Simulation summary

[r2SCAN+rVV10] rutile TiO₂ codoped with 1 Sc_Ti and 1 F_O per 8 f.u., Imm2 symmetry, lowest in energy of the configurations tested, relaxed at zero stress, axes as in ideal rutile (a ≤ b) (remark: not checked against measurements): a-axis length = 4.612 Å, b = 4.612 Å, lattice parameter c = 2.993 Å, cell volume divided by the number of formula units = 31.83 Å^3, maximum angular distortion of the unit cell from 90° = 1.3 °
[DFT (r2SCAN)] wurtzite Al₀.₇₅Sc₀.₂₅N with 8.33% Mg and 8.33% Ti on the cation sublattice, zero external stress, random alloy modelled by one Al₂₈Sc₁₂Ti₄Mg₄N₄₈ SQS (remark: not checked against measurements): cell length a = 3.272 Å, lattice constant c = 4.998 Å
[DFT (PBEsol)] AlN in the flat-layer P6_3/mmc-type hexagonal structure (planarity imposed), 8.33% of cation sites occupied by Lu, epitaxially strained to the (0001) plane of the wurtzite phase at 0% biaxial strain, single Al₄₄Lu₄N₄₈ SQS (remark: not checked against measurements): cell length a = 3.165 Å, lattice constant c = 4.469 Å
[r2SCAN+rVV10] perovskite KTaO3, (001) film at -3% biaxial strain, space group P4mm, pseudocubic axes a ≤ b (remark: not checked against measurements; functionals give different space groups): a-axis length = 3.863 Å, b = 3.863 Å, lattice parameter c = 4.113 Å, cell volume divided by the number of formula units = 61.36 Å^3, average bond angle at anions shared by neighboring octahedra = 172.3 °
[DFT (r2SCAN)] layered hexagonal (held flat) AlN with Gd on 33.3% of the cation sites, stress-free, one quasi-random Al32Gd16N48 cell (remark: not checked against measurements): cell length a = 3.530 Å, lattice constant c = 4.696 Å
[DFT (PBEsol)] layered hexagonal (held flat) AlN with La on 16.7% of the cation sites, clamped to the wurtzite phase's (0001) plane at -2% biaxial strain, one quasi-random Al40La8N48 cell (remark: not checked against measurements): cell length a = 3.185 Å, lattice constant c = 5.496 Å
[DFT (PBEsol)] GaN in the flat-layer P6_3/mmc-type hexagonal structure (planarity imposed), 16.7% of cation sites occupied by Gd, epitaxially strained to the (0001) plane of the wurtzite phase at -2% biaxial strain, single Ga₄₀Gd₈N₄₈ SQS (remark: not checked against measurements): cell length a = 3.227 Å, lattice constant c = 5.785 Å
[DFT (r2SCAN)] zinc-blende-type GaN alloyed with Lu at a cation fraction of 16.7%, zero external stress, random alloy modelled by one Ga₄₀Lu₈N₄₈ SQS (remark: not checked against measurements): cell length a = 4.600 Å
[r2SCAN+rVV10] zinc-blende-type Ga₀.₇₅Sc₀.₂₅N alloyed with Al at a cation fraction of 33.3%, zero external stress, random alloy modelled by one Ga₂₀Al₁₆Sc₁₂N₄₈ SQS: cell length a = 4.541 Å
[DFT (PBEsol)] SrTiO₃ (perovskite), (111) film at +3% biaxial strain, space group Cc, pseudocubic axes a ≤ b ≤ c (remark: not checked against measurements): a-axis length = 3.950 Å, b = 3.955 Å, lattice parameter c = 3.955 Å, cell volume divided by the number of formula units = 61.71 Å^3, average bond angle at anions shared by neighboring octahedra = 168.8 °, maximum angular distortion of the unit cell from 90° = 1.7 °
[DFT (r2SCAN)] wurtzite Al₀.₇₅Sc₀.₂₅N with 8.33% Ti on the cation sublattice and 8.33% C on the anion sublattice, zero external stress, random alloy modelled by one Al₃₂Sc₁₂Ti₄C₄N₄₄ SQS (remark: not checked against measurements): cell length a = 3.264 Å, lattice constant c = 4.977 Å
[DFT (LDA)] defective BaTiO₃ in the perovskite structure with 1 O vacancy and 1 Ti-site Ba per 8 f.u., most stable configuration found, fully relaxed, monoclinic Cm, pseudocubic a ≤ b ≤ c (remark: not checked against measurements; its symmetry isn't settled): a-axis length = 3.974 Å, b = 3.974 Å, lattice parameter c = 4.362 Å, cell volume divided by the number of formula units = 68.89 Å^3, average bond angle at anions shared by neighboring octahedra = 163.5 °, maximum angular distortion of the unit cell from 90° = 0.6 °
[DFT (LDA)] wurtzite AlN with 16.7% Be and 16.7% Ti on the cation sublattice, zero external stress, random alloy modelled by one Al₃₂Be₈Ti₈N₄₈ SQS (remark: not checked against measurements): cell length a = 3.093 Å, lattice constant c = 4.819 Å
[DFT (LDA)] wurtzite AlN with Zn on 8.33% of the cation sites and Si on 8.33% of the cation sites, (0001) film at -1% biaxial strain, one quasi-random Al40Zn4Si4N48 cell (remark: not checked against measurements): cell length a = 3.053 Å, lattice constant c = 4.987 Å
[DFT (PBEsol)] perovskite (BaTiO₃)_8 containing 6 substitutional Zr at Ti positions, one quasi-random cell, stress-free, space group Cmc21, pseudocubic axes a ≤ b ≤ c (remark: not checked against measurements): a-axis length = 4.123 Å, b = 4.123 Å, lattice parameter c = 4.163 Å, cell volume divided by the number of formula units = 70.77 Å^3, average bond angle at anions shared by neighboring octahedra = 172.5 °, maximum angular distortion of the unit cell from 90° = 0.1 °
[r2SCAN+rVV10] wurtzite GaN with 33.3% Zn and 16.7% Ta on the cation sublattice, zero external stress, random alloy modelled by one Ga₂₄Zn₁₆Ta₈N₄₈ SQS (remark: not checked against measurements): cell length a = 3.259 Å, lattice constant c = 5.206 Å